When ZrHfSi in P4/nmm is calculated with HSE06 (remark: without LO-TO splitting), the ω_max(Γ) is 338 cm-1. We ran Stillinger-Weber (force field) on Zn₂HgSeTe₂ in P3m1 (remark: without LO-TO splitting) and found that its ω_max(Γ) is 304 cm-1. When AgSc₂Cd in P4/mmm (keeping the CdY₂Ag lattice) is calculated with PBEsol (remark: without LO-TO splitting), the ω_max(Γ) is 151 cm-1. We ran r2SCAN on SrAg₄Sb₂ in R3̄m (keeping the Ag₄SrAs₂ lattice) (remark: without LO-TO splitting) and found that its ω_max(Γ) is 180 cm-1. When In₃BN₂P₂ in P3m1 is calculated with PBEsol (remark: without LO-TO splitting), the ω_max(Γ) is 908 cm-1. When LiC₂S₂ in C2/m is calculated with r²SCAN+D3(BJ) (remark: without LO-TO splitting), the ω_max(Γ) is 1479 cm-1. We ran SevenNet-l3i5 (machine-learned potential) on HgBe3S2Te2 in P3m1 (remark: doubtful: it relaxed to a cell whose proportions differ from the given one's by over 8%; without LO-TO splitting) and found that its ω_max(Γ) is 727 cm-1. When NiV₂ in Fmmm (+1% isotropic strain within the (010) plane) is calculated with HSE06 (remark: without LO-TO splitting), the ω_max(Γ) is 304 cm-1.